Simulation summary

Mn3CoB2 (Fmm2); PBEsol; net magnetic moment μ: 0.46 μB per atom
Ni3Fe2 (P-3m1), -3% biaxial strain in the (0001) plane; PBE (remark: doubtful: the run may have ended in a false, metastable or unconverged electronic or spin state); net magnetic moment μ: 1.00 μB per atom [experiment: unstrained Fe0.4Ni0.6 (alloy, Fm-3m): saturation moment per atom 1.45 μB]
Ag3Mn2Na2O6 (P-31m); r2SCAN; net magnetic moment μ: 0.54 μB per atom
ZnMn (Pm-3m); PBEsol; net magnetic moment μ: 1.39 μB per atom